Computed values

The reaction C5H13O2Si* + H2O → C5H14O3Si + H* at a full inhibitor layer of trimethoxy(propyl)silane (bound by Si(nPr)(OMe)3 + H* → SiC5H13O2* + CH4O; 2.5 per nm²) on amorphous HfO$_{2}$ surface bearing 6.7 OH groups per nm² (simulation cell cross-section 1.19 nm²) was studied in ωB97M-V//r2SCAN+rVV10 (remark: r2SCAN+rVV10 missed its lab check on layers' densities and losses; a higher saddle may lie on the way; one patch of a glass that a learned potential made), where its surface reaction barrier starting from the adsorbed state equals 1.63 eV and its transition-state level, with the zero of energy at the separated reactants equals 0.91 eV.
A Ga atom (bonded to 4 O; to 5 O without the defect; 2.35 Å from the defect) at an O vacancy holding two H (charge +2; as one H on metal and a hydroxyl; the missing O was bonded to 4 Ga; nearest metals Ga at 1.8 Å, Ga at 2.1 Å, Ga at 2.2 Å, Ga at 2.4 Å and Ga at 3.3 Å) in amorphous Ga2O3 was studied in DFT-r2SCAN (remark: not checked against measurements; a learned potential made the glass; without the cell's charged background, about 0.2 eV higher per unit of positive charge; with the core hole its sign may differ), where its Ga 1s BE shift (initial state only) vs. mean Ga BE of the defect-free film equals 0.61 eV and its initial-state Ga 1s core-level binding energy shift relative to the same atom in the defect-free structure equals 0.53 eV.
Within RPBE//rev-vdW-DF2, the reaction Al(acac)(CH3)2* → Al(acac)(CH3)* + CH3* on Al/Ir-terminated IrAl(110) (acac: acetylacetonate) (remark: a bond is so stretched that an adsorbate may be little more than its pieces; the reactant is unbound in this method, so this means little) is found to have a forward barrier E$_{a}$,fwd, referenced to the adsorbed reactant of 0.26 eV.
Within r2SCAN on r2SCAN+rVV10 geometries, reacted SiBr4 (split into BrSi (on Ru), 2 × Br (on Al and Ru) and Br (on Ru)) on clean RuAl(110) surface (θ = 1.00 nm⁻²) (remark: other products may be lower) is found to have a work function of the adsorbate-covered surface of 4.87 eV.